DFT results

Crystal; Symmetry; System; Method; Remark; Result
β-Ga2O3; -; N replacing O adjacent to S replacing O; PBE0; "N_O–S_O(+5) may not be converged; the host may rearrange around N_O–S_O(+5); S_O(+4) may not be converged; the host may rearrange around S_O(+4)"; association energy (isolated defects minus complex) for N_O⁺¹ + S_O⁺⁴ ⇌ (N_O–S_O)⁺⁵ 0.85 eV
TiIr2.25Pt0.75; Pm-3m; random solid solution; r²SCAN; -; mean atomic volume 14.4 Å³/atom